Compound; Symmetry; Functional; Mean on site force constant (Ga) [N/m]; Mean on site force constant (I) [N/m]
gallium(III) iodide; P21/c; r²SCAN+rVV10; 143; 68